Task: estimate the r2SCAN meta-GGA result for ThRe4P2 (Cmmm).
Answer: plasma frequency 2.86 eV, rms Fermi velocity 4.32 ×10⁵ m/s, resistivity times mean free path 27.5 ×10⁻¹⁶ Ω m², lowest plasma frequency 1.79 eV, highest plasma frequency 3.31 eV and resistivity times mean free path along best axis 19.5 ×10⁻¹⁶ Ω m²

Task: estimate the r2SCAN+rVV10 result for Ba$_4$IrAuI$_2$ (P2/m, No. 10).
Answer: interband ε2 (3 eV) 5.4 and interband ε2 (5 eV) 5.3

Task: estimate the r2SCAN+U result for Bi2MnFeO6 (P1).
Answer: electrons per atom (filled shells, Fe 3d) 5.7, band centre from the valence band top (filled shells, Fe 3d) -6.12 eV, electrons per atom (filled shells, O 2p) 5.1 and band centre from the valence band top (filled shells, O 2p) -3.21 eV

Task: estimate the r2SCAN meta-GGA result for Ca$_3$CrN$_3$ (P6$_3$/m, No. 176).
Answer: mean Bader basin volume (Ca) 13.9 Å³, mean Bader basin volume (Cr) 14.3 Å³ and mean Bader basin volume (N) 17.7 Å³

Task: estimate the r2SCAN meta-GGA result for ordered Rb$_{3.5}$Na$_{0.5}$ZnO$_3$ (P$\bar{1}$, No. 2).
Answer: mean electron effective mass 0.40 electron masses

Q: What does r2SCAN meta-GGA give for CaPt$_5$As$_2$ (Immm, No. 71)?
A: The plasma frequency is 2.66 eV, the rms Fermi velocity is 2.95 ×10⁵ m/s, the resistivity times mean free path is 23.4 ×10⁻¹⁶ Ω m², the lowest plasma frequency is 2.35 eV, the highest plasma frequency is 3.02 eV and the resistivity times mean free path along best axis is 19.8 ×10⁻¹⁶ Ω m².

Q: What does r2SCAN meta-GGA give for LaMg2Si2 (I4/mmm)?
A: The colour CIELAB (L*) is 76, the colour CIELAB (a*) is -1, the colour CIELAB (b*) is 4 and the colour CIELAB (C*) is 4.

Q: What does HSE06 hybrid DFT give for Na$_2$NbPN$_4$ (I$\bar{4}$, No. 82)?
A: The computed least direct gap is 4.00 eV and the computed band gap with spin-orbit coupling is 3.57 eV.